Task: estimate the r2SCAN result for Li6Bi2O7 in P21/c.
Answer: calculated electronic band gap Eg with SOC included 0.00 eV

Q: What does r2SCAN give for La2Co3PtAs4 in P-4m2?
A: The calculated electronic band gap Eg with SOC included is 0.00 eV.

Task: estimate the r2SCAN result for Ac2Ir5B4 in Fmmm.
Answer: calculated electronic band gap Eg with SOC included 0.00 eV

Task: estimate the r2SCAN result for Sc10Bi3Sb3 in P-62m.
Answer: calculated electronic band gap Eg with SOC included 0.00 eV